Crystal & Space group & System & Method & Remark & Result & experiment \\
\hline
Ge2HfSnO6 & P4/mmm & - & HSE06 & - & calculated band gap 2.56 eV & - \\
δ-MoN & P63mc & -3.6% biaxial strain in the (0001) plane, other dimensions held & SevenNet-l3i5 (machine-learned potential) & - & energy relative to the unstrained cell 59.97 meV/atom; mean in-plane stress, positive in tension -28.93 GPa & - \\
TaNbCN & P3m1 & -3.6% biaxial (10-10) strain at constant perpendicular cell length & PET-MAD-S 1.6 (machine-learned potential) & - & energy relative to the unstrained cell 59.01 meV/atom; mean in-plane stress, positive in tension -20.80 GPa & - \\
Hg2As3I & C2/c & - & PBE & - & lattice constant a 8.518 Å; lattice constant b 9.661 Å; lattice constant c 8.382 Å; density 7.307 g/cm³; mean distance to the nearest neighbour 2.658 Å; β of the conventional cell 97.24 ° & - \\
Pb2HfTiO6 & Pmm2 & - & SevenNet-l3i5 (machine-learned potential) & without LO-TO splitting & top optical phonon 688 cm-1 & - \\
Zr3MoN4 & Cmmm & pressure: 3 GPa & PBEsol & - & lattice constant a 6.275 Å; lattice constant b 8.942 Å; lattice constant c 3.182 Å; density 7.918 g/cm³; mean distance to the nearest neighbour 2.229 Å; shortest distance from Zr to its first shell of neighbours 2.219 Å & - \\
Ba2Ca3As2O2 & I4/mmm & - & PBEsol & without LO-TO splitting & top optical phonon 378 cm-1 & - \\
K2MnCoF6 & P4/mmm & +1.6% [100] uniaxial strain & PBEsol & not the ground state & volume 13.8 Å³/atom & - \\
SiH & P-3m1 & (0001) biaxial strain, ε = -3% & HSE06@PBE & - & calculated band gap 2.63 eV & - \\
Al4PAs2Sb & Pmm2 & +1% strain along [001], no Poisson relaxation & HSE06@PBE & - & calculated smallest direct gap 1.631 eV & - \\
ordered Mg0.5Hg0.5 & R-3m & - & PBE & - & energy of formation -0.17 eV/atom & MgHg (Pm-3m): formation enthalpy -56.3 kJ/mol (298 K, Knudsen effusion mass spectrometry) \\
Cu2CdTiSe4 & I-42m & - & r2SCAN & doubtful & hole mass (harmonic mean over directions) 0.710 m_e & - \\
InGaPSb & Pmm2 & - & SevenNet-l3i5+D3(BJ) (machine-learned potential) & - & volume 26.9 Å³/atom & - \\
HfTa2V4N7 & C2/m & - & SevenNet-0 (machine-learned potential) & - & volume 10.0 Å³/atom & - \\
ordered Mg0.75Zn0.25O & Pm-3m & - & TPSS & - & calculated band gap 2.58 eV & - \\
SiGeS2Se2 & - & sheet & PBEsol & - & density of states within about 0.2 eV of the Fermi level 0.198 states/eV per atom & - \\
Ga6SeS5 & Cm & (100) biaxial strain, ε = +3% & SevenNet-l3i5+D3(BJ) (machine-learned potential) & - & energy relative to the unstrained cell 6.369 meV/atom; mean in-plane stress, positive in tension 1.494 GPa & - \\
tetragonal rutile VO2 & - & (110) biaxial strain, ε = +2.25% & PBEsol & - & net moment 0.33 μB/atom & - \\
HfNb4C2N3 & R3m & (0001) biaxial strain, ε = -1.6% & PET-OMat-S (machine-learned potential) & - & energy relative to the unstrained cell 6.575 meV/atom; mean in-plane stress, positive in tension -5.716 GPa & - \\
Ta2N & P-31m & - & PBE & - & volume 13.5 Å³/atom & - \\
Mn2TiSnO6 & R3 & - & PBE & - & mean electron mass 1.26 m_e & - \\
MgIr2Si & Fm-3m & - & PBEsol & - & volume 13.3 Å³/atom & - \\
ordered Sc0.5Al0.5N & P3m1 & +0.75% [0001] uniaxial strain & PBEsol & - & volume 12.3 Å³/atom & - \\
W2Mo2Te5SSe2 & Cm & (100) biaxial strain, ε = +2.4% & r2SCAN+rVV10 & - & calculated band gap 0.46 eV & - \\
LiVC2O6 & R32 & - & PBE+D2 & - & calculated band gap 0.00 eV & - \\
ordered Pd2Si0.5Ge0.5 & P-6m2 & - & r2SCAN & - & density of states within about 0.2 eV of the Fermi level 0.429 states/eV per atom & - \\
RuCoAl2 & I4/mmm & - & PBE & - & density of states within about 0.2 eV of the Fermi level 0.541 states/eV per atom & - \\
BaAl2SnO6 & P4/mmm & - & rigid-ion Morse (force field) & - & volume 10.7 Å³/atom & - \\
ordered Si0.125Ge0.875 & Pmm2 & (001) biaxial strain, ε = -0.5% & PBE & - & energy relative to the unstrained cell 0.528 meV/atom; mean in-plane stress, positive in tension -0.661 GPa & - \\
Ca3CdO4 & Cmmm & - & GW (G₀W₀@PBEsol) & - & calculated smallest direct gap 4.469 eV & - \\
Ge7C & P3m1 & (0001) biaxial strain, ε = -1.6% & r2SCAN & - & strain normal to the (0001) plane 0.446 % & - \\
NiCu3 & P-6m2 & - & PBEsol & - & energy of formation 0.01 eV/atom & - \\